DFT results

TlSc3B (Pm-3m, No. 221) was studied in r2SCAN+rVV10, where its shear modulus equals 63 GPa and its Young's modulus equals 150 GPa.
Within r2SCAN+rVV10, Cd2PtSr (Cmcm, No. 63) is found to have a shear modulus of 24 GPa and a Young's modulus of 63 GPa.
SnAlAgSe4 (I-4, No. 82) was studied in r2SCAN+rVV10, where its shear modulus equals 16 GPa and its Young's modulus equals 41 GPa.
Within DFT-r2SCAN, AlFe3Lu2 (R-3m, No. 166) is found to have a shear modulus of 65 GPa and a Young's modulus of 158 GPa.
Within DFT-r2SCAN, Hf2YN3 (P-3m1, No. 164) is found to have a shear modulus of 170 GPa and a Young's modulus of 412 GPa.
PdMgY (P-62m, No. 189) was studied in DFT-r2SCAN, where its shear modulus equals 18 GPa and its Young's modulus equals 51 GPa.
Within r2SCAN+rVV10, GaCdBa3 (Cmcm, No. 63) is found to have a shear modulus of 9 GPa and a Young's modulus of 22 GPa.
Within DFT-r2SCAN, Pt2CoV (P4/mmm, No. 123) is found to have a shear modulus of 127 GPa and a Young's modulus of 318 GPa.
Within DFT-r2SCAN, Nb5Al3C (P63/mcm) is found to have a shear modulus of 117 GPa and a Young's modulus of 286 GPa.
BePd2 (I4/mmm, No. 139) was studied in DFT-r2SCAN, where its shear modulus equals 70 GPa and its Young's modulus equals 186 GPa.
Cu3Ti2 (P4/nmm, No. 129) was studied in DFT-r2SCAN, where its shear modulus equals 65 GPa and its Young's modulus equals 170 GPa.
Within r2SCAN+rVV10, Ag2SiTe3 (Imm2) is found to have a shear modulus of 13 GPa and a Young's modulus of 36 GPa.
Within DFT-r2SCAN, GaAg2Te3 (Cc, No. 9) is found to have a shear modulus of 10 GPa and a Young's modulus of 27 GPa.
WMo31O48 (R3) was studied in r2SCAN+U, where its shear modulus equals 58 GPa and its Young's modulus equals 159 GPa.
Zn3Hf3N (Fd-3m, No. 227) was studied in r2SCAN+rVV10, where its shear modulus equals 98 GPa and its Young's modulus equals 243 GPa.
Within DFT-r2SCAN, HfSiS (P4/nmm, No. 129) is found to have a shear modulus of 98 GPa and a Young's modulus of 239 GPa.
Within DFT-r2SCAN, ordered Rb0.5K1.5OsO3 (P-3, No. 147) is found to have a shear modulus of 6 GPa and a Young's modulus of 18 GPa.
YBaCl5 (C2/c, No. 15) was studied in DFT-r2SCAN, where its shear modulus equals 16 GPa and its Young's modulus equals 42 GPa.
Ga2SrSe4 (Cccm, No. 66) was studied in r2SCAN+rVV10, where its shear modulus equals 22 GPa and its Young's modulus equals 56 GPa.
Within DFT-r2SCAN, InZnGeAs3 (Cm, No. 8) is found to have a shear modulus of 36 GPa and a Young's modulus of 92 GPa.
Within DFT-r2SCAN, NiGd3Si2 (Pnma, No. 62) is found to have a shear modulus of 42 GPa and a Young's modulus of 107 GPa.
Within DFT-r2SCAN, TaHf5C6 (C2/m, No. 12) is found to have a shear modulus of 211 GPa and a Young's modulus of 498 GPa.
Within DFT-r2SCAN, GaSc3O6 (P1, No. 1) is found to have a shear modulus of 81 GPa and a Young's modulus of 213 GPa.
Within r2SCAN+rVV10, HfCaSb2 (R-3m, No. 166) is found to have a shear modulus of 37 GPa and a Young's modulus of 93 GPa.
SrAl2Si2 (P-3m1) was studied in DFT-r2SCAN, where its shear modulus equals 44 GPa and its Young's modulus equals 107 GPa.
Within r2SCAN+U, VTiO3 (R-3, No. 148) is found to have a shear modulus of 89 GPa and a Young's modulus of 231 GPa.
ThMg4Al2 (P42/mnm) was studied in DFT-r2SCAN, where its shear modulus equals 34 GPa and its Young's modulus equals 85.3 GPa.
Within DFT-r2SCAN, Y4Te3 (Cmmm, No. 65) is found to have a shear modulus of 28 GPa and a Young's modulus of 72 GPa.
BiKTe2 (R-3m, No. 166) was studied in DFT-PBEsol, where its shear modulus equals 16 GPa and its Young's modulus equals 39 GPa.
TaAgN2 (I-42d, No. 122) was studied in DFT-r2SCAN, where its shear modulus equals 29 GPa and its Young's modulus equals 80 GPa.
Au15Ag20Ti (Pmm2, No. 25) was studied in DFT-PBEsol, where its shear modulus equals 33 GPa and its Young's modulus equals 93 GPa.
Co6Ca4Ba2I3 (P-6m2, No. 187) was studied in DFT-r2SCAN, where its shear modulus equals 23 GPa and its Young's modulus equals 59 GPa.